First-principles data

[DFT (r2SCAN)] CoAl4Ni2Cu (#99): net magnetic moment μ = 0.08 μB/atom